DFT results

1. W substituting for Sc at the coincidence interface of Al3Sc(111) with N-terminated WC-type TaN(0001), substituting on the most open Sc site, one solute atom per 0.87 nm², matched at 1:4 surface cells, rotated by 0°, TaN strained by -1.6% and -1.6%: r2SCAN (remark: not checked against measurements; an idealized interface, with no sites tried inside the TaN) E$_{seg}$ relative to a substitutional site in bulk Al$_3$Sc (negative if bound) -0.43 eV
2. tungsten on Al sites in the Al$_3$Sc(111) / N-terminated TiN(111) coincidence interface, one solute atom per 0.87 nm², with TiN strained -3.4% and -3.4% to fit a 1:4 surface-cell match at 0° rotation: PBEsol (remark: not checked against measurements; an idealized interface, with no sites tried inside the TiN; a lower, rearranged form isn't counted) E$_{seg}$ at the most stable segregation site, relative to a substitutional site in bulk Al$_3$Sc (negative if bound) -0.13 eV
3. Ru substituting for Al at the coincidence interface of Al3Sc(111) with Ru(0001), Γ = 1/0.87 atoms/nm², 3:13 interface supercell, twisted by 16.1°, Ru lattice strained 2.7% and 2.7%: r2SCAN (remark: not checked against measurements; an idealized interface, with no sites tried inside the Ru) E$_{seg}$ at the most stable segregation site, relative to a substitutional site in bulk Al$_3$Sc (negative if bound) 0.05 eV
4. Si substituting for Al at the coincidence interface of Al3Sc(111) with Si-terminated 3C-SiC(111), one solute atom per 1.16 nm², with SiC strained 4.1% and 4.1% to fit a 4:13 surface-cell match at 13.9° rotation: RPBE (remark: not checked against measurements; an idealized interface, with no sites tried inside the SiC) E$_{seg}$ at the most stable segregation site, relative to a substitutional site in bulk Al$_3$Sc (negative if bound) -0.37 eV